Formula  Space group  Case  Theory  Remark  Total magnetic moment per cell [μB]  Largest on-site spin moment [μB]
InGaAl2N4  P3m1  C substituting for N (site 7 of 8), 1 in 24  LDA  doubtful: the moment doesn't fit the electron count, so bands are partly filled on this k-mesh  0.750  0.364
potassium pentavanadate  P31m  nitrogen substituting for oxygen (site 1 of 4), substitution level 1/28  PBEsol  -  1  0.551